Calculated properties

r2SCAN gives Ba2Cu2GaF12 (space group No. 2) a zz component of the Ba electric-field-gradient tensor in its principal axis system of 1.91 ×10²¹ V/m², a (Vxx − Vyy)/Vzz at the Ba site of 0.72, a magnitude of e²qQ/h at the Ba site of 10.9 MHz, a highest-frequency Ba NQR line of 5.91 MHz, a zz component of the Cu electric-field-gradient tensor in its principal axis system of 7.56 ×10²¹ V/m² and a (Vxx − Vyy)/Vzz at the Cu site of 0.18.
r²SCAN+U predicts that CaCoSi2O6 pyroxene has a zz component of the Ca electric-field-gradient tensor in its principal axis system of 4.04 ×10²¹ V/m², a (Vxx − Vyy)/Vzz at the Ca site of 0.80, a magnitude of e²qQ/h at the Ca site of 3.98 MHz, a highest-frequency Ca NQR line of 0.795 MHz, a zz component of the Co electric-field-gradient tensor in its principal axis system of 10.2 ×10²¹ V/m² and a (Vxx − Vyy)/Vzz at the Co site of 0.33.
r2SCAN predicts that NiIr2Ga3 (space group No. 123) has a zz component of the Ni electric-field-gradient tensor in its principal axis system of -2.84 ×10²¹ V/m², a (Vxx − Vyy)/Vzz at the Ni site of 0.00, a magnitude of e²qQ/h at the Ni site of 11.1 MHz and a highest-frequency Ni NQR line of 5.57 MHz.
r2SCAN predicts that Ca2NiAg (space group No. 38) has a zz component of the Ni electric-field-gradient tensor in its principal axis system of 1.25 ×10²¹ V/m², a (Vxx − Vyy)/Vzz at the Ni site of 0.56, a magnitude of e²qQ/h at the Ni site of 4.92 MHz, a highest-frequency Ni NQR line of 2.58 MHz, a zz component of the Ag electric-field-gradient tensor in its principal axis system of 6.33 ×10²¹ V/m² and a (Vxx − Vyy)/Vzz at the Ag site of 0.86.
r2SCAN predicts that Co2NiInN (space group No. 123) has a zz component of the N electric-field-gradient tensor in its principal axis system of 2.00 ×10²¹ V/m², a (Vxx − Vyy)/Vzz at the N site of 0.00, a magnitude of e²qQ/h at the N site of 0.988 MHz and a highest-frequency N NQR line of 0.741 MHz.
r²SCAN+rVV10 predicts that ordered In0.5Al0.5Cl2 (space group No. 62) has a zz component of the In electric-field-gradient tensor in its principal axis system of -3.26 ×10²¹ V/m², a (Vxx − Vyy)/Vzz at the In site of 0.12, a magnitude of e²qQ/h at the In site of 60.8 MHz, a highest-frequency In NQR line of 10.1 MHz, a zz component of the Al electric-field-gradient tensor in its principal axis system of -0.33 ×10²¹ V/m² and a (Vxx − Vyy)/Vzz at the Al site of 0.09.
r2SCAN gives cubic zirconium pyrophosphate (space group No. 205) a zz component of the Zr electric-field-gradient tensor in its principal axis system of 0.51 ×10²¹ V/m², a (Vxx − Vyy)/Vzz at the Zr site of 0.00, a magnitude of e²qQ/h at the Zr site of 2.17 MHz, a highest-frequency Zr NQR line of 0.650 MHz, a zz component of the P electric-field-gradient tensor in its principal axis system of 5.50 ×10²¹ V/m² and a (Vxx − Vyy)/Vzz at the P site of 0.00.
r2SCAN predicts that Hf2Zr7Rh2 (space group No. 12) has a zz component of the Hf electric-field-gradient tensor in its principal axis system of -11.6 ×10²¹ V/m², a (Vxx − Vyy)/Vzz at the Hf site of 0.90, a magnitude of e²qQ/h at the Hf site of 947 MHz, a highest-frequency Hf NQR line of 185 MHz, a zz component of the Rh electric-field-gradient tensor in its principal axis system of -8.38 ×10²¹ V/m² and a (Vxx − Vyy)/Vzz at the Rh site of 0.30.